Calculated properties

At the DFT-PBEsol level, ordered Ge<sub>1.5</sub>Si<sub>1.5</sub>N<sub>4</sub> (P-6, No. 174) (+0.8% biaxial strain in the (0001) plane) (remark: doubtful) shows a direction-averaged hole mass m<sub>h</sub> (harmonic mean) of 2.995 mₑ.
At the GLLB-SC level, In2AlGaO6 (R3) (+2.25% shear strain between [1-100] and [0001]) (remark: doubtful) shows a direction-averaged hole mass m<sub>h</sub> (harmonic mean) of 1.772 mₑ.
According to DFT-PBE, TiSiC<sub>2</sub> (P6<sub>3</sub>mc, No. 186) has a direction-averaged hole mass m<sub>h</sub> (harmonic mean) of 0.688 mₑ.
According to PW91, Cd2ZnTe3 (Imm2) (-3% biaxial strain in the (010) plane) has a direction-averaged hole mass m<sub>h</sub> (harmonic mean) of 0.181 mₑ.
According to DFT-PBE, Ta<sub>2</sub>SnTiO<sub>8</sub> (I-42m, No. 121) (remark: doubtful) has a direction-averaged hole mass m<sub>h</sub> (harmonic mean) of 4.652 mₑ.
According to DFT (LDA), γ-silicon nitride (Fd-3m, No. 227) (remark: doubtful) has a direction-averaged hole mass m<sub>h</sub> (harmonic mean) of 0.785 mₑ.
At the DFT-PBE level, MgBiSbSe<sub>4</sub> (C2/m, No. 12) (+1% uniaxial strain along [100]) (remark: doubtful: the differences between the cells may be largely numerical noise or rounding) shows a direction-averaged hole mass m<sub>h</sub> (harmonic mean) of 0.983 mₑ.
At the DFT-PBE level, GaBiO4 (P3121) (-1.5% biaxial strain in the (0001) plane) (remark: doubtful) shows a direction-averaged hole mass m<sub>h</sub> (harmonic mean) of 4.837 mₑ.
At the DFT-PBEsol level, SiGe (P21/m) (+2% biaxial strain in the (001) plane, other dimensions held) shows a direction-averaged hole mass m<sub>h</sub> (harmonic mean) of 0.127 mₑ, an energy relative to the unstrained structure of 10.37 meV/atom and an average in-plane normal stress (+ tensile, − compressive) of 3.734 GPa.
At the DFT (r2SCAN) level, HfSn<sub>3</sub>O<sub>8</sub> (C222, No. 21) (on the lattice of HfTi3O8) shows a direction-averaged hole mass m<sub>h</sub> (harmonic mean) of 2.107 mₑ.
According to optB88-vdW, boron nitride (P6<sub>3</sub>/mmc, No. 194) (+3.6% biaxial strain in the (0001) plane, other dimensions held) (remark: doubtful) has a direction-averaged hole mass m<sub>h</sub> (harmonic mean) of 1.230 mₑ.
According to DFT-PBE, InAlZnO<sub>4</sub> (R3m, No. 160) (+1% biaxial strain in the (0001) plane) (remark: doubtful) has a direction-averaged hole mass m<sub>h</sub> (harmonic mean) of 2.771 mₑ.
At the DFT-PBE level, AuBS<sub>2</sub> (I-42d, No. 122) shows a direction-averaged hole mass m<sub>h</sub> (harmonic mean) of 0.623 mₑ.
At the DFT-PBE level, HfGeSi<sub>2</sub>O<sub>8</sub> (P2, No. 3) (on the lattice of HfSnSi2O8) shows a direction-averaged hole mass m<sub>h</sub> (harmonic mean) of 2.817 mₑ.
At the DFT-PBEsol level, cubic perovskite cesium calcium fluoride (Pm-3m, No. 221) (remark: doubtful) shows a direction-averaged hole mass m<sub>h</sub> (harmonic mean) of 3.429 mₑ.
At the PW91 level, Sr2GaSbO6 (Fm-3m) (remark: doubtful) shows a direction-averaged hole mass m<sub>h</sub> (harmonic mean) of 1.104 mₑ.